Calculated properties

DFT (LDA) run on Zn and Ti co-doped wurtzite AlN (16.7% and 16.7% of cation sites, respectively), (0001) layer biaxially strained by +1%, one Al32Zn8Ti8N48 quasirandom cell, no configurational averaging (remark: not checked against measurements) finished: lattice constant a = 3.174 Å, lattice parameter c = 4.938 Å
r2SCAN+rVV10 run on polar orthorhombic (Pca21) ZrO2 with Y on 3.12% of the cation sites, Sc on 3.12% of the cation sites and compensating vacancies on 1.56% of the O sites, stress-free, one quasi-random Zr30YScO63 cell (remark: not checked against measurements) finished: lattice constant a = 5.270 Å, b lattice parameter = 5.071 Å, lattice parameter c = 5.104 Å